First-principles data

1. CdCl2, sheet: DFT-LDA electron affinity 4.29 eV
2. In4GaN5 in I4/m: MACE-MPA-0 (machine-learned potential) (remark: without LO-TO splitting) top optical phonon 490 cm-1
3. Ba2NiP2 in I4/mmm, at 1 GPa: r2SCAN meta-GGA spin polarisation near the Fermi level -65.43 %, largest spin moment on one atom 0.988 μB
4. tetragonal Y2CuZn4Ga3 in P-4m2, tetragonal, (100) biaxial strain, ε = +2%: r2SCAN meta-GGA density of states within about 0.2 eV of the Fermi level 0.341 states/eV per atom, energy relative to the unstrained cell 7.649 meV/atom, mean in-plane stress, positive in tension 3.160 GPa
5. Ni2SiO4 in Fd-3m, -1.5% uniaxial strain along [111], other dimensions held: mBJ net moment 0.57 μB/atom
6. YGeTaO6 in P312, -1% biaxial strain in the (0001) plane: HSE06 hybrid DFT theoretical smallest direct gap 5.393 eV, median energy of the optical transitions 10.94 eV
7. BaSiSe3 in C2/m: HSE06 hybrid DFT mean electron mass 0.70 m_e
8. trigonal MgZn2O3 in P3m1, trigonal, uniaxial [11-20] strain of +1.2%: SevenNet-l3i5+D3(BJ) (machine-learned potential) volume 12.1 Å³/atom
9. cubic Ti2MoRh in Pm-3m, cubic: MACE-MPA-0 (machine-learned potential) transverse speed of sound in a polycrystal 2.853 km/s, elastic Debye temperature 384.7 K
10. orthorhombic InTaO4 in Cmcm, orthorhombic: r2SCAN meta-GGA elastic Debye temperature 319.8 K
11. rhombohedral Hg4ZnSeTe4 in R3m, rhombohedral, uniaxial [0001] strain of +0.5%: r2SCAN meta-GGA lattice constant a 4.526 Å, lattice constant c 55.84 Å, density 7.329 g/cm³, mean distance to the nearest neighbour 2.740 Å, shortest distance from Hg to its first shell of neighbours 2.672 Å, longest distance from Hg to its first shell of neighbours 2.847 Å
12. HfWO5 in C2/m: r2SCAN meta-GGA theoretical smallest direct gap 2.485 eV
13. cubic NaAg3HfTe4 in P-43m, cubic, uniaxial [001] strain of +0.8%: GLLB-SC mean electron mass 0.35 m_e
14. monoclinic SrMg2F6 in C2/m, monoclinic: SevenNet-0 (machine-learned potential) bulk modulus 59 GPa
15. monoclinic ScGa2AlN4 in Pm, monoclinic, external pressure of 2 GPa: PBE0 theoretical smallest direct gap 4.799 eV
16. hexagonal TaB2, using the MoB2 cell parameters: r2SCAN meta-GGA elastic constant C13 273.0 GPa, elastic constant C33 470.1 GPa, elastic constant C44 245.8 GPa, Poisson's ratio (Hill average) 0.251, longitudinal speed of sound in a polycrystal 7.217 km/s, transverse speed of sound in a polycrystal 4.162 km/s